Computed values

Compound & Symmetry & System & Theory & Remark & Result \\
\hline
VZn8 & I4/mmm & - & GGA-PBEsol & - & net magnetic moment 0.11 μB/atom \\
CoSe2 (cobalt diselenide) & Fd-3m & (0 0 1) slab, 7.2 Å thick film & HSE06 hybrid DFT & doubtful: it includes the strain energy of another functional's geometry & surface energy 0.77 J/m2 \\
Sr3V2O8 & R-3m & P substituting for V, 1 in 8 & HSE06 hybrid DFT & - & substitution energy -0.29 eV \\
WSb2S & C2/m & (1 1 0) slab, 6.3 Å thick film & GGA-PBEsol & - & density of states within about 0.2 eV of the Fermi level 0.445 states/eV per atom \\
In3Ga3P4Sb2 & P1 & neutral Sb interstitial, 36-atom cell & GGA-PBEsol & - & density of states within about 0.4 eV of the Fermi level 0.151 states/eV per atom \\
RbCrVCl6 & P312 & (11-20) slab, 12.4 Å thick film & DFT-LDA & - & ionization energy 4.91 eV \\
NdCuGa3 & I4mm & (100) surface, 4.2 Å film & GGA-PBEsol & - & work function 4.21 eV \\
Si2CSn & Ama2 & - & r²SCAN-L & - & volume 17.3 Å³/atom \\